Calculated properties

| formula | system | functional | remark | mean energy of reaction for building up this coverage from zero [eV] |
|---|---|---|---|---|
| S-substituted bixbyite Y2O3(111) (4.6 O per nm² replaced by S, starting from the bare surface) | reaction O(surface) + 1/2 S2(g) → S(surface) + 1/2 O2(g), cell area 1.94 nm² | HSE06//r2SCAN+rVV10 | not checked against measurements; a rebuilt layer, which a real surface needn't reach | 1.64 |
| Ge(111):H with one H on every top-layer Ge atom, plus 9.6 adsorbed H per nm² | reaction H(g) → H(surface), cell area 1.25 nm² | r2SCAN+rVV10 | this method missed its lab check on metals; a rebuilt layer, which a real surface needn't reach | -2.13 |